First-principles data

Calculations on Cu<sub>2</sub>LaLuO<sub>2</sub>Se<sub>2</sub> (space group #99) (-2% (100) biaxial strain) with r2SCAN (remark: without LO-TO splitting) yield a highest optical phonon frequency at Γ of 506 cm⁻¹.